Calculated properties

formula  symmetry  experimental value  theory  calculated band gap [eV]
CaPdO₃  C2/m  -  DFT-LDA  1.22
InGaP2  Pmc21  InGaP2 (phase not stated): band gap = 1.83 eV (p-type)  HSE06 hybrid DFT  1.84